DFT results

Within r2SCAN, RhAgZn₂ (P4/mmm, no. 123) is found to have a G-modulus of 60.9 GPa, a Young's modulus of 161 GPa, a transverse contraction ratio of 0.32, a mass density of 9.97 g/cm3, a bulk modulus of elasticity of 152 GPa and a universal elastic anisotropy index of 1.2.

Within r2SCAN, CaYCuAg (F-43m) is found to have a reflectance dip wavelength of 400 nm and a reflectivity at the dip wavelength of 28 %.